Calculated properties

GGA-PBEsol predicts that P diffusion along the coincidence interface of Cu(111) with bcc Ta(110) (domain matching at 14:10 surface unit cells, 10.2° twist, Ta carrying strains of 3.1% and -2.7%) (remark: the same calculation in r2SCAN missed its lab check; an idealized interface) has a migration barrier of the P_Cu–V_Cu complex in the [-101] direction of 1.11 eV, a migration barrier of the P_Cu–V_Cu complex in the [1-21] direction of 1.11 eV, an energy barrier for P interstitial or interstitialcy migration along [-101] of 1.77 eV and an energy barrier for P interstitial or interstitialcy migration along [1-21] of 1.77 eV.